First-principles data

α-cristobalite SiO2(101) with 4.9 single silanols per nm², reaction O-NbF4* + H2O → O-NbF3(OH)* + HF (co-reactant's ligand exchange; following O-H* + NbF5 → O-NbF4* + HF; the grafted Nb is bonded to one O and one OH of the surface), 1.63 nm² cell by rev-vdW-DF2//r2SCAN+rVV10 (remark: r2SCAN+rVV10 missed its lab check on barriers) -> energy barrier relative to the adsorbed reactants 0.87 eV, saddle-point energy relative to the reactant asymptote -0.04 eV, reverse activation energy relative to the adsorbed products 0.04 eV, effective activation barrier E<sub>eff</sub> (maximum height of any state above any preceding state, desorption included) 1.33 eV
bixbyite In2O3 (Ia-3), Al on In's site next to Zn on In's site, charge 0, spin 1/2, on the In site with 6 O at a mean 2.18 Å and the In site with 6 O at a mean 2.19 Å, about C1 symmetry, nucleus: In with 6 O at 2.11 to 2.28 Å, 4.69 Å from the atom with the most spin by r2SCAN on HSE06 geometries (remark: a lower, rearranged state exists) -> quadrupolar coupling constant C<sub>Q</sub> of ¹¹⁵In -155 MHz, Voronoi spin population of the atom 0.001 electrons
RhSi (Pnma, no. 62), randomly distributed substitutional Cl on Si sites, 6.0 per 100 lattice sites, or 12% of the Si sites, atoms at rest, averaged over directions by LDA + Kubo-Greenwood on PBEsol geometries (remark: the host has few or slow carriers, so it may be off severalfold; a cell changed shape, which a film might not allow) -> ρ<sub>0</sub> 255 μΩ cm, concentration-normalised residual resistivity of the defects 42 μΩ cm per % of sites
protonolysis reaction ReCl<sub>5</sub> + CH<sub>3</sub>CH(CH<sub>3</sub>)OH → Re(CH<sub>3</sub>CH(CH<sub>3</sub>)O)Cl<sub>4</sub> + HCl in the gas phase by ωB97M-V//ωB97X-D3(BJ) (remark: this method missed its lab check on activation energies; strong spin-orbit coupling is left out) -> Δ‡H at 298 K (triplet PES, referenced to separated reactants) -9.6 kJ/mol